Calculated properties

transition-state theory on r2SCAN+rVV10 (no better than guessing on published processes) run on bare TiN(100) versus amorphous SiO2 with 4.1 OH per nm², initial uptake of MoCl5 after the inhibitor pyridine (100 Pa; a layer with a one-molecule gap in each cell wherever it stays), precursor at 10 Pa (remark: this method missed its lab check on sticking probabilities; first steps on ideal surfaces, not a film's selectivity; one patch of a glass that a learned potential made; the slab has a lower form; this approach missed its lab check on selectivity; uptake on SiO2 may be too low; uptake on TiN(100) may be too high) finished: log10 of the uptake rate on TiN(100) over that on SiO2 (250 °C) = 1.0, log10 of the uptake rate on TiN(100) over that on SiO2 (400 °C) = 1.8, log10 of the uptake rate on TiN(100) over that on SiO2 (550 °C) = 2.2